Computed values

Within r2SCAN+rVV10, a surface Mo atom (bonded to 10 Mo, and to Zn of the adsorbate; level with the adsorbate-free surface's top heavy atom; one of 3 alike) beside reacted ZnMe2 (split into CH3Zn (on Mo) and CH3 (on Mo)) on Mo(110) (clean surface) (0.89 nm⁻² coverage) (remark: other products may be lower) is found to have a shortest bond length Mo-Mo of 2.65 Å, a longest bond length Mo-Mo of 3.17 Å and a bond length Mo-Zn (to the adsorbate) of 2.73 Å.